Calculated properties

tetragonal N2SiZn in I-42d
functional: LDA+U
electron band mass: 0.38 m0

HfTi3Sn2C6 in P3m1
functional: DFT-PBEsol
remark: doubtful
electron band mass: 0.66 m0

cubic Hg3PbS4 in P-43m
functional: DFT-HSE06
electron band mass: 0.42 m0

SnHf2SiO8 in Immm
functional: DFT-PBEsol
electron band mass: 0.39 m0

tetragonal CaCu2SiTe4 in I-42m
functional: DFT (LDA)
electron band mass: 0.56 m0

Li2ZnBr4 in I-4
functional: LAK
electron band mass: 0.41 m0

tetragonal Cd5S2Te3 in I-4m2
functional: WC
electron band mass: 0.07 m0

rhombohedral S2Sb2Se in R-3m
functional: rVV10
remark: doubtful: the gap is so narrow that the bands may be inverted
electron band mass: 0.16 m0

monoclinic LaSe8Y3 in Cm
functional: DFT-HSE06
electron band mass: 0.40 m0

rhombohedral CdPb3STe3 in R3m
functional: optB86b-vdW
remark: doubtful
electron band mass: 0.21 m0

tetragonal AgAlS4Si in I-4
functional: DFT-PBEsol
electron band mass: 0.35 m0

Ga3Al2P3As2 in R3m
functional: DFT-HSE06
electron band mass: 0.34 m0

Mg2SnSiAs4 in I-4
functional: TASK
electron band mass: 0.48 m0

Li4AgNI2 in Immm
functional: DFT-r2SCAN
electron band mass: 0.28 m0

cubic IrLiPbZr in F-43m
functional: DFT-PBEsol
remark: doubtful: two programs disagree under PBEsol
electron band mass: 1.04 m0

CdZn3S2Se2 in Amm2
functional: GLLB-SC
electron band mass: 0.15 m0

rhombohedral BrPbTeTl in R3m
functional: DFT-PBEsol
electron band mass: 0.18 m0

tetragonal Cd2Hg2PbSe5 in I-4m2
functional: DFT-PBEsol
remark: doubtful: the gap is so narrow that the bands may be inverted
electron band mass: 0.08 m0

Cu8SeO3 in F-43m
functional: r2SCAN+D4
electron band mass: 0.67 m0

rhombohedral As3B5PSb in R3m
functional: DFT-r2SCAN
electron band mass: 0.31 m0

cubic HfO8Zn6 in Fm-3m
functional: optPBE-vdW
electron band mass: 0.20 m0

orthorhombic CdCsCuTe2 in Cmme
functional: DFT-r2SCAN
electron band mass: 0.46 m0

trigonal Br6GeTlY in P312
functional: DFT-HSE06
electron band mass: 1.76 m0

ScInAl2N4 in C2/m
functional: vdW-DF-cx
electron band mass: 0.57 m0

rhombohedral AsBaH in R3m
functional: DFT-PBEsol
electron band mass: 0.39 m0

monoclinic AlF2O6ScSe2 in Pm
functional: DFT-PBEsol
electron band mass: 1.60 m0

AgCuHfSe3 in Cmcm
functional: DFT-r2SCAN
electron band mass: 0.36 m0

monoclinic HfI6O3Th2 in Cm
functional: rVV10
electron band mass: 0.64 m0

monoclinic AlAs2GaInP in Cm
functional: LAK
electron band mass: 0.18 m0

CsMgBeI5 in P1
functional: DFT-r2SCAN
electron band mass: 0.35 m0

orthorhombic InP2Rb3 in Ibam
functional: r2SCAN+D4+SOC
electron band mass: 0.19 m0

monoclinic Ge3S5Se in Cm
functional: HSE06+D3(BJ)
remark: doubtful
electron band mass: 0.32 m0